Computed values

GaRh3O6 (R3)
functional: r2SCAN
E_form: -1.17 eV per atom

DySc2Ru2Ir (P4/mmm)
functional: r2SCAN
E_form: -0.69 eV per atom

MoO3-II (P21/m)
functional: rev-vdW-DF2
E_form: -2.02 eV per atom
measured: MoO3 (Pnma): formation enthalpy -753.6 kJ/mol

NaSc4B4O2N (P-3m1)
functional: r2SCAN
E_form: -1.84 eV per atom

Hf3Al3C (Fd-3m)
functional: r2SCAN
E_form: -0.59 eV per atom

TlAgBi2SnSe3S2 (R3m)
functional: r2SCAN+rVV10
E_form: -0.41 eV per atom

YRuSi3 (Cmmm)
functional: r2SCAN
E_form: -0.62 eV per atom

GaAlGeSiAs2 (P3m1)
functional: r2SCAN
E_form: -0.33 eV per atom

W5Mo (Cmmm)
functional: r2SCAN+rVV10
E_form: 0.00 eV per atom

Nb5MoB12 (R-3m)
functional: r2SCAN
E_form: -0.67 eV per atom

Bi3SbS6 (Pc)
functional: r2SCAN+rVV10
E_form: -0.09 eV per atom

ordered GeSe0.5S0.5 (P21)
functional: r2SCAN+rVV10
E_form: -0.24 eV per atom

ZrNb2WO4(AsO4)4 (P4)
functional: r2SCAN+rVV10
E_form: -2.12 eV per atom

La4HfTiNb2O6N6 (P1)
functional: r2SCAN
E_form: -2.59 eV per atom

LiReO4 (lithium perrhenate) (I41/a)
functional: r2SCANh
E_form: -1.89 eV per atom
measured: LiReO4 (phase not stated): formation enthalpy -253.4 kcal/mol (298 K)

LiCu2Bi9 (P3m1)
functional: r2SCAN+rVV10
E_form: 0.03 eV per atom

CeHfO4 (P2/c)
functional: HSE06
E_form: -3.50 eV per atom

Na2Cd11 (Pm-3)
functional: r2SCAN
E_form: -0.11 eV per atom

Bi3Ir8Sb5Se6S2 (R3)
functional: r2SCAN
E_form: -0.45 eV per atom

PtTe3 (C2/m)
functional: r2SCAN+rVV10
E_form: -0.20 eV per atom

WSe2 (tungsten diselenide) (P-6m2)
functional: HSE06+D3
E_form: -0.63 eV per atom
measured: WSe2 (P63/mmc): formation enthalpy -190.2 kJ/mol (298.15 K, third-law evaluation of vapour pressures at 1173-1423 K, uncertainty 10 kJ/mol, Knudsen effusion)

VOF3 (vanadium oxytrifluoride) (P-421m)
functional: r2SCAN
E_form: -2.86 eV per atom

NaMo2O6 (P4/n)
functional: r2SCAN+U
E_form: -1.99 eV per atom

GaAsS3 (Cmc21)
functional: rev-vdW-DF2
E_form: -0.39 eV per atom